{"formula": "SnSi6C7", "sg": "I-4m2", "case": "-2% biaxial strain in the (001) plane", "xc": "PBE", "electron effective mass m* [m_0]": 0.30}
{"formula": "AlSc2LaO6", "sg": "R32", "xc": "MACE-MPA-0 (machine-learned potential)", "remark": "without LO-TO splitting", "ω_max(Γ) [cm⁻¹]": 669}
{"formula": "PdNa2I6", "sg": "I4/mmm", "xc": "PBE", "volume [A^3/atom]": 37.6}
{"formula": "wurtzite CdTe", "sg": "P6_3mc", "case": "-1% biaxial strain in the (11-20) plane", "xc": "bond-order (force field)", "strain energy Es [meV/atom]": 1.336, "average in-plane stress (σxx + σyy)/2 (tensile > 0) [GPa]": -0.624}
{"formula": "Bi2AuTl", "sg": "P4/mmm", "xc": "SevenNet-0 (machine-learned potential)", "remark": "doubtful: it relaxed to a cell whose proportions differ from the given one's by over 8%", "volume [A^3/atom]": 28.7}
{"formula": "GaBaGeH", "sg": "P3m1", "case": "+1.5% biaxial strain in the (11-20) plane", "xc": "PBE", "volume [A^3/atom]": 22.2}
{"formula": "Mg3PAs", "sg": "Cmme", "xc": "PBEsol", "calculated band-gap energy [eV]": 0.43}
{"formula": "wurtzite InP", "sg": "P6_3mc", "case": "+4.5% uniaxial strain along [0001], other dimensions held", "xc": "PET-OMat-S (machine-learned potential)", "strain energy Es [meV/atom]": 18.68, "stress along the uniaxial loading direction (positive for tension) [GPa]": 4.801}
{"formula": "TiNb3Ru8Al4", "sg": "R-3m", "xc": "PET-OMat-S (machine-learned potential)", "volume [A^3/atom]": 14.7}
{"formula": "NiMgS2", "sg": "Fd-3m", "xc": "LDA", "formation energy [eV per atom]": -0.83}
{"formula": "TaAlO4", "sg": "P-4m2", "xc": "GW (G0W0@PBE)", "calculated band-gap energy [eV]": 4.55}
{"formula": "HfZrS4", "sg": "P2/m", "xc": "PBE+D3(BJ)", "lowest optical phonon frequency at Γ (imaginary shown as negative) [cm⁻¹]": 64.20}